Computed values

compound  space group  theory  D(E) averaged from about 0.4 eV below to about 0.4 eV above EF [states/eV per atom]
NaNbOH3  P-1, no. 2  r2SCAN  0.137